With r²SCAN, we obtain for Pt8Cu2Sb (C2/m, No. 12) a lightness in the CIE L*a*b* color space of 84, a CIE 1976 a* coordinate of 0.00, a b* coordinate in CIELAB colour space of 5 and a CIE 1976 a,b chroma of 5.
Calculations on ScTiGe4 (Amm2, No. 38) with r²SCAN yield an interband part of Im ε(ω) at a photon energy of 0.5 eV of 63, an interband part of Im ε(ω) at a photon energy of 0.75 eV of 36, an interband part of Im ε(ω) at a photon energy of 1 eV of 45, an interband part of Im ε(ω) at a photon energy of 1.25 eV of 35, an interband part of Im ε(ω) at a photon energy of 1.5 eV of 30 and an interband part of Im ε(ω) at a photon energy of 2 eV of 24.